{"compound": "RbV2S2O", "space_group": "P4/mmm", "method": "MACE-MPA-0 (machine-learned potential)", "VRH shear modulus G [GPa]": 20.84, "VRH Young's modulus [GPa]": 51.44, "maximum zone-centre vibrational frequency of the computational cell [cm^-1]": 449.8, "Poisson's ratio (Voigt–Reuss–Hill average)": 0.234, "aggregate compressional wave velocity VP [km s⁻¹]": 4.037, "polycrystalline shear wave velocity [km s⁻¹]": 2.379}
{"compound": "Ge1 Pt2 Si1 Ta2", "space_group": "Pmc2₁, no. 26", "method": "MACE-MPA-0 (machine-learned potential)", "VRH shear modulus G [GPa]": 68.91, "VRH Young's modulus [GPa]": 189.1, "Poisson's ratio (Voigt–Reuss–Hill average)": 0.372, "aggregate compressional wave velocity VP [km s⁻¹]": 4.715, "polycrystalline shear wave velocity [km s⁻¹]": 2.128, "θD from elastic constants [K]": 286.5}
{"compound": "ZnCdSe2", "space_group": "R3m", "method": "DFT (PBEsol)", "VRH shear modulus G [GPa]": 19.57, "VRH Young's modulus [GPa]": 52.69, "second-order elastic constant C11 [GPa]": 86.17, "second-order elastic constant C12 [GPa]": 41.32, "second-order elastic constant C13 [GPa]": 39.22}
{"compound": "Al6 In2 Mn1", "space_group": "P6̄2c, no. 190", "method": "SevenNet-l3i5 (machine-learned potential)", "VRH shear modulus G [GPa]": 8.96, "VRH Young's modulus [GPa]": 25.38, "second-order elastic constant C11 [GPa]": 50.09, "second-order elastic constant C12 [GPa]": 42.85, "second-order elastic constant C13 [GPa]": 46.14, "second-order elastic constant C33 [GPa]": 116.2}
{"compound": "hcp krypton", "space_group": "P6₃/mmc, no. 194", "system": "at 1.5 GPa", "method": "r2SCAN+D3(BJ)", "VRH shear modulus G [GPa]": 5.46, "VRH Young's modulus [GPa]": 14.22, "second-order elastic constant C11 [GPa]": 19.92, "second-order elastic constant C12 [GPa]": 9.52, "second-order elastic constant C13 [GPa]": 6.62}
{"compound": "MgHg3Te4", "space_group": "P-4m2", "method": "r2SCAN meta-GGA", "VRH shear modulus G [GPa]": 13.70, "VRH Young's modulus [GPa]": 36.82, "second-order elastic constant C11 [GPa]": 62.57, "second-order elastic constant C12 [GPa]": 22.51, "second-order elastic constant C13 [GPa]": 33.86}
{"compound": "As1 Nd1 Sc1", "space_group": "I4/mmm, no. 139", "method": "SevenNet-l3i5 (machine-learned potential)", "VRH shear modulus G [GPa]": 32.66, "VRH Young's modulus [GPa]": 84.67, "second-order elastic constant C11 [GPa]": 93.01, "second-order elastic constant C12 [GPa]": 59.75, "second-order elastic constant C13 [GPa]": 45.62, "second-order elastic constant C33 [GPa]": 139.5}
{"compound": "Ca2 P3 Pd2 Pt2", "space_group": "I4̄m2, no. 119", "method": "PET-MAD-S 1.6 (machine-learned potential)", "VRH shear modulus G [GPa]": 39.74, "VRH Young's modulus [GPa]": 107.0, "second-order elastic constant C11 [GPa]": 185.6, "second-order elastic constant C12 [GPa]": 81.44, "second-order elastic constant C13 [GPa]": 74.64, "second-order elastic constant C33 [GPa]": 218.5}
{"compound": "wurtzite gallium(III) antimonide", "method": "r2SCAN meta-GGA", "VRH shear modulus G [GPa]": 33.14, "VRH Young's modulus [GPa]": 82.49, "second-order elastic constant C11 [GPa]": 101.0, "second-order elastic constant C12 [GPa]": 36.98, "second-order elastic constant C13 [GPa]": 21.28, "measured": "GaSb (F-43m): shear modulus 34 GPa (polycrystal, 298 K); GaSb (zincblende, F-43m): Young's modulus 88 GPa (isotropic polycrystal average)"}
{"compound": "Ge1 Mn2 Rh3", "space_group": "P6₃/mmc, no. 194", "method": "PET-OMat-S (machine-learned potential)", "remark": "not the ground state", "VRH shear modulus G [GPa]": 53.58, "VRH Young's modulus [GPa]": 144.0, "second-order elastic constant C11 [GPa]": 243.6, "second-order elastic constant C12 [GPa]": 101.6, "second-order elastic constant C13 [GPa]": 100.8, "second-order elastic constant C33 [GPa]": 292.5}
{"compound": "Li2 Nb2 S5 Se1", "space_group": "Cm, no. 8", "method": "SevenNet-0 (machine-learned potential)", "VRH shear modulus G [GPa]": 13.97, "VRH Young's modulus [GPa]": 37.94, "Poisson's ratio (Voigt–Reuss–Hill average)": 0.358, "aggregate compressional wave velocity VP [km s⁻¹]": 3.958, "polycrystalline shear wave velocity [km s⁻¹]": 1.863, "θD from elastic constants [K]": 237.7}
{"compound": "TaPd7", "space_group": "C2/m", "method": "GFN1-xTB (tight binding)", "VRH shear modulus G [GPa]": 47.27, "VRH Young's modulus [GPa]": 129.4, "Poisson's ratio (Voigt–Reuss–Hill average)": 0.368, "aggregate compressional wave velocity VP [km s⁻¹]": 4.226, "polycrystalline shear wave velocity [km s⁻¹]": 1.930, "θD from elastic constants [K]": 261.8}
{"compound": "Ag2 In2 S3 Te1", "space_group": "C2, no. 5", "method": "SG4", "VRH shear modulus G [GPa]": 14.09, "VRH Young's modulus [GPa]": 38.93, "Poisson's ratio (Voigt–Reuss–Hill average)": 0.382, "aggregate compressional wave velocity VP [km s⁻¹]": 3.696, "polycrystalline shear wave velocity [km s⁻¹]": 1.617}
{"compound": "Ge1 In2 O6 Zn1", "space_group": "P6̄m2, no. 187", "method": "MACE-MPA-0 (machine-learned potential)", "VRH shear modulus G [GPa]": 40.00, "VRH Young's modulus [GPa]": 107.4, "second-order elastic constant C11 [GPa]": 213.4, "second-order elastic constant C12 [GPa]": 140.7, "second-order elastic constant C13 [GPa]": 92.48, "second-order elastic constant C33 [GPa]": 97.11}
{"compound": "TiAg5", "space_group": "Cmmm", "method": "SevenNet-l3i5 (machine-learned potential)", "VRH shear modulus G [GPa]": 27.47, "VRH Young's modulus [GPa]": 75.52, "Poisson's ratio (Voigt–Reuss–Hill average)": 0.374, "aggregate compressional wave velocity VP [km s⁻¹]": 3.877, "polycrystalline shear wave velocity [km s⁻¹]": 1.737, "θD from elastic constants [K]": 223.2}
{"compound": "copper metagermanate (CuGeO₃)", "space_group": "R3c, no. 161", "method": "MACE-MPA-0 (machine-learned potential)", "VRH shear modulus G [GPa]": 56.75, "VRH Young's modulus [GPa]": 153.8, "second-order elastic constant C11 [GPa]": 288.6, "second-order elastic constant C12 [GPa]": 157.7, "second-order elastic constant C13 [GPa]": 114.8, "second-order elastic constant C33 [GPa]": 252.4}